compound  space group  method  remark  formation energy [eV/atom]
SnCd4STe4  R3m  revTPSS  doubtful: it includes the strain energy of another functional's geometry  -0.31
GaAl2N3  P6_3mc  PW91  -  -1.28
LiGaS2  Pmmm  PBE  -  -0.62
CdTiSb2  R3m  r2SCAN+rVV10  doubtful: it includes the strain energy of another functional's geometry  0.09